DFT results

crystal; symmetry; method; off-diagonal fraction κOD/κL at 300 K (BTE, r2SCAN) [%]; ratio of maximum to minimum directional lattice thermal conductivity at 300 K from the Boltzmann transport equation with the r2SCAN functional; κ_lat along the lowest-conductivity axis (T = 300 K, BTE, r²SCAN) [W/mK]; mean phonon Γ/ω at 300 K (r2SCAN BTE) [%]; lattice thermal conductivity (κxx + κyy + κzz)/3 at 300 K (r2SCAN, BTE) [W/mK]
tetragonal S₂Si; I-42d; Boltzmann equation in r2SCAN; 0.86; 1.22; 13.50; 0.54; 14.51